PET-OMAD-S (machine-learned potential) gives InZnCsBr6 (space group P312) a Hill-averaged shear modulus GH of 5.88 GPa, an aggregate Young's modulus Y (VRH) of 15.61 GPa, an elastic stiffness constant C11 of 29.60 GPa, an elastic stiffness constant C12 of 13.47 GPa, an elastic stiffness constant C13 of 10.17 GPa and an elastic stiffness constant C33 of 16.64 GPa.